DFT results

| Compound | Case | Method | Remark | Change in electron barrier height at the top interface relative to the stoichiometric interface [eV] |
|---|---|---|---|---|
| a shorted capacitor of polar (Pca21) Hf0.5Zr0.5O2 (001) between Ti-ended TiN(111) electrodes | 8 cation planes thick, ordered alloy, rock-salt TiN strained to fit the film, abrupt single-domain model, polarization counted from cubic fluorite, with 1 O added for each outermost cation at its top interface, polarized toward the top interface | r2SCAN+rVV10 | not checked against measurements; a band edge is near the Fermi level in r2SCAN+rVV10, so carriers may spill into the film; electrons in the film probably pin an interface's barrier; the reference film became distorted at an interface | -0.10 |